| Crystal | Symmetry | Case | Functional | Remark | Result |
|---|---|---|---|---|---|
| the aqueous cleavage of the Ge-F bond of Ge(OH)3-F by acid hydrolysis with H3O⁺ | - | 3 further explicit waters, etchant at 1 mol/L, associative path | ωB97M-V/SMD//B3LYP-D4 | this method missed its lab check; the change with temperature is unreliable; probably too high, as the hydronium must stay beside the bond | ΔG‡ at 80 °C (maximum rise in G from the reactants or any prior minimum) 82.2 kJ/mol; per-bond log10 TST rate (rate in s⁻¹) for 1 M etchant at T = 80 °C 0.7; ΔG‡ at 160 °C (maximum rise in G from the reactants or any prior minimum) 99.8 kJ/mol; per-bond log10 TST rate (rate in s⁻¹) for 1 M etchant at T = 160 °C 0.9 |
| bare Ru(0001) slab | - | tetrakis(tert-butoxo)hafnium adsorbed on a full inhibitor layer of ethanol (bound by EtOH → C2H5O* + ½ H2; 5.7 per nm²), 1.57 nm² cell | r²SCAN+rVV10 | not checked against measurements | energy of molecular adsorption, with negative values meaning bound -0.87 eV |
| one In atom on suspended graphene with a H-saturated double vacancy, each of its 4 edge atoms bearing one H | - | - | r²SCAN+rVV10 | not checked against measurements | permeation barrier across the sheet, referenced to the landing site 3.38 eV |
| CaMgSi2O6 in the amorphous state | - | reaction Ca-O + H2O → Ca-OH + H-O of one molecule with one Ca-O bond, at one 2.24 Å bond picked for a low transition state, with the attacked Ca bonded to 5 O, and the leaving O to 1 Si, 1 Mg and 1 Ca at angles of 99° and 107° to the bond | r²SCAN+rVV10 | not checked against measurements; a learned potential made the glass; other bonds change too; the search is unsure in glasses with a metal | energy of the pre-reaction complex relative to the gas-phase molecule and the bare glass -0.84 eV |
| clean C54-TiSi2(001) | - | C atom (bonded to H and 2 C, and to Ti of the surface; one of 3 alike) of intact adsorbed Pt(MeCp)Me3, coverage 0.64 per nm² | r²SCAN ΔSCF on r²SCAN+rVV10 geometries | not checked against measurements; the thin slab distorts; the surface is metastable, as it has a lower form; partly dissociated, with a bond stretched by over 18%; at best metastable, as a reacted form is lower | core-level C 1s binding-energy shift (relative to C bonded to H, 2 C and Pt in gaseous Pt(MeCp)Me3, 1.41, 1.43 and 2.33 Å from its heavy neighbours, after adding the adsorbate-free surface's work function) -2.03 eV; initial-state part of the C 1s shift (relative to C bonded to H, 2 C and Pt in gaseous Pt(MeCp)Me3, 1.41, 1.43 and 2.33 Å from its heavy neighbours, after adding the adsorbate-free surface's work function) 0.27 eV; final-state (screening) part of the C 1s shift (relative to C bonded to H, 2 C and Pt in gaseous Pt(MeCp)Me3, 1.41, 1.43 and 2.33 Å from its heavy neighbours, after adding the adsorbate-free surface's work function) -2.30 eV |
| hydrogen-covered Si(001)-(2×1) surface, apart from the reaction site, with one carbon atom in the nearest equivalent top-layer site that has no bond to the reaction site | - | reaction Si2H6(g) → SiH3* + SiH3* (dissociative adsorption) at the two atoms of one dimer (bare Si and bare Si), 2.36 nm² cell | transition-state theory on HSE06-D3(BJ)//r²SCAN+rVV10 with a CCSD(T) cluster correction | r2SCAN+rVV10 missed its lab check on barriers | log10(rate/s⁻¹) per free site from the gas at 1 Torr, 400 °C 0.2; log10(rate/s⁻¹) per free site from the gas at 1 Torr, 600 °C 0.6; log10(rate/s⁻¹) per free site from the gas at 1 Torr, 800 °C 0.8; log10(rate/s⁻¹) per free site from the gas at 1 Torr, 1000 °C 1.1; log10 of the surface reaction rate constant in s⁻¹, starting from the adsorbed state, at 400 °C 8.8; log10 of the surface reaction rate constant in s⁻¹, starting from the adsorbed state, at 600 °C 9.6 |
| aqueous [Hg(C3H3O4)(OH)(H2O)2] | - | distorted seesaw, singlet, ligand bound by 1 carboxyl O, protonated at carboxyl O; ligand, in any protonation state: malonate | B3LYP-D4/C-PCM with no outer waters | - | Hg–O(carboxyl) distance 2.074 angstrom; Hg–O(hydroxide) bond distance 2.016 angstrom; shortest Hg–O(water) distance 2.718 angstrom; length of the longest mercury–water bond 2.815 angstrom |
| a-SiO2 (4.1 OH/nm²) | - | reaction O-[C3H9Si]* + HfCpCl3 → O-Hf(C5H5)Cl2* + [C3H9Si]Cl (HfCpCl3 = trichloro(cyclopentadienyl)hafnium) at a full inhibitor layer of (dimethylamino)trimethylsilane (bound by SiMe3(NMe2) + H* → SiC3H9* + C2H7N; 2.8 per nm²), 1.45 nm² cell | HSE06-D3(BJ)//r²SCAN+rVV10 | not checked against measurements; one patch of a glass that a learned potential made; the slab has a lower form | ΔETS (vs. separated reactants) 1.40 eV; surface reaction barrier starting from the adsorbed state 2.05 eV; ΔE_rxn (separated reactants → adsorbed products) 0.03 eV; net reaction energy with reactants and products at infinite separation 0.20 eV |
| bare W(110) slab | - | bis(diethylamino)silane adsorbed on a full inhibitor layer of (dimethylamino)trimethylsilane (bound by SiMe3(NMe2) → SiC5H14N* + ½ H2; 2.0 per nm²), 1.48 nm² cell | transition-state theory on optB88-vdW//r²SCAN+rVV10 | not checked against measurements; it binds more strongly between the inhibitors; rates may be too high at low temperature; with estimated vibrations | 150 °C rate constant for desorption as the intact molecule, as log10(k/s⁻¹) 10.2; 250 °C rate constant for desorption as the intact molecule, as log10(k/s⁻¹) 11.9; 350 °C rate constant for desorption as the intact molecule, as log10(k/s⁻¹) 13.0 |
| the gas-phase reaction ZrCp2(OH)2 → ZrCp2(OH) + OH | - | - | CCSD(T)//PBE0-D3(BJ) | not checked against measurements | bond dissociation energy at 298 K (as an enthalpy) 441.4 kJ/mol |
| wurtzite GaN | P63mc | Mg on Ga's site, charge 0, spin 1/2, about C1 symmetry, nucleus: Ga with 4 N at 1.91 to 1.96 Å, 1.91 Å from the atom with the most spin, mean of 2 alike, the higher in isotropic coupling's size of 2 such | DD-PBE0 on HSE06 geometries | may not be the lowest state of this charge; the cell is far too small for this state; the isotropic part lacks core polarization | ⁶⁹Ga isotropic hyperfine coupling -32.0 MHz; axial hyperfine coupling constant b of ⁶⁹Ga (with A∥ = a + 2b) 1.36 MHz |
| beta-silicon nitride | - | Na-for-Si substitution, charge -3, no free-carrier scattering, averaged over directions | r²SCAN + T-matrix and Boltzmann transport | this method missed its lab check on dopants that give free carriers; the defect's scattering is probably a little low; rough, as it's largely extrapolated to long waves; this method makes the pure crystal's conductivity far too high | κph (T = 300 K, n_def = 1 × 10²¹ cm⁻³) 22.9 W m-1 K-1 |
| alpha-beryllia | - | O vacancy, neutral, 1e20 defects/cm³, averaged over directions | HSE06 (partly with r²SCAN force constants) + T-matrix and Boltzmann transport | the same calculation in r2SCAN missed its lab check; a lower structure may have been missed; this charge state may not be the stable one | κL (300 K, boundary MFP 20 nm) 49.1 W m-1 K-1; κL (300 K, boundary MFP 100 nm) 116 W m-1 K-1; κL (300 K, boundary MFP 1000 nm) 197 W m-1 K-1 |
| amorphous ternary oxide containing indium and zinc in a mole ratio of 1 to 3 | - | Zn atom (with a share of the trapped electrons; neighbours O at 1.95 and 1.96 Å; nearest metal In at 2.72 Å; 1.53 Å from the defect) at an O vacancy holding one H (charge -1; as H on metal; the missing O was bonded to 1 In and 3 Zn; nearest metals Zn at 1.5 Å, Zn at 2.0 Å, Zn at 2.1 Å, In at 2.1 Å and In at 3.5 Å) | HSE06 on r²SCAN geometries | such values missed their lab check; a learned potential made the glass; it may ionize in a larger cell; metals trap two of the electrons, and in HSE06 such forms are almost never as stable as charge +1 | electric quadrupole interaction constant C_Q(⁶⁷Zn) 42.3 MHz; η (EFG) 0.26 |
| niobium metal | Im-3m, #229 | freestanding 1.88 nm thick membrane with (110) surface orientation, made, 8 atomic layers | PBEsol on rescaled r²SCAN geometries | not checked against measurements | excess energy with respect to bulk at 0 K 0.273 eV atom⁻¹; surface excess energy based on nominal area at 0 K 2.29 J/m2 |
| SnF4(001) | - | reaction Sn* + 4 F* + SiCl4(g) → Sn vacancy + SnF3Cl(g) + SiFCl3(g) at a top Sn atom (originally bonded to 6 F), 1.65 nm² cell | HSE06-D3(BJ)//r²SCAN+rVV10 | r2SCAN+rVV10 missed its lab check on which materials etch | overall reaction energy, normalised to the number of atoms removed 3.11 eV |